Calculated properties

Ir₃RuSe₈ (space group R3̄, #148) / DFT (r2SCAN) / E_form: -0.3 eV atom⁻¹
CdSiAsP (space group I2₁2₁2₁, #24) / hybrid DFT (HSE06) (remark: doubtful: it includes the strain energy of another functional's geometry) / E_form: -0.2 eV atom⁻¹